| Compound | System | Method | Remark | Result |
|---|---|---|---|---|
| In-Ga-Zn oxide (amorphous, 10:1:1 metal atomic ratio) | Zn atom (bonded to 4 O at 1.90 to 2.01 Å), defect-free, quenched sample 1 | LAK on r2SCAN geometries | such values missed their lab check; a learned potential made the glass; the sign means little, as η is near 1 | ⁶⁷Zn quadrupole coupling C_Q (eQV_zz/h) 18.2 MHz |
| undoped tetragonal Hf0.25Zr0.75O2 (P42/nmc) with charge-uncompensated vacancies on 1.56% of O sites | stress-free, one quasi-random Zr24Hf8O63 cell | r2SCAN+rVV10 | - | mean Born dynamical charge of Hf 5.42 e; mean Born dynamical charge of Zr 5.34 e; mean Born dynamical charge of O -2.72 e |